KNbO2S [P4mm], +1.5% biaxial strain in the (001) plane by HSE06@PBE → calculated min. direct gap 3.293 eV